Simulation summary

Within r2SCAN+U, NiCu2TeO6 (Ibca) is found to have a calculated bandgap energy of 1.85 eV.

Zn2MgSb2 (P-3m1) was studied in r2SCAN meta-GGA, where its plasma frequency anisotropy ωp,mid/ωp,max along the principal axes equals 1, its solar-weighted absorptance of a planar surface equals 54 %, its luminous transmittance in daylight (10 nm film) equals 18 %, its LSPR quality factor −ε′/ε″ (λ = 633 nm) equals 0.00, its reflectivity at 633 nm equals 48 % and its ΔR between polarizations at 633 nm equals 3 points.

Within r2SCAN meta-GGA, Sr3Al2Si2 (Immm) is found to have a calculated bandgap energy of 0.00 eV.

Within r2SCAN meta-GGA, Pb3ZnLa5 (P63/mcm) is found to have a heat of formation of -0.69 eV/atom.